Computed values

We ran hybrid DFT (HSE06) on orthorhombic Hg5ZnTe6 [Pmm2] and found that its theoretical gap between the highest occupied and lowest unoccupied levels is 0.185 eV.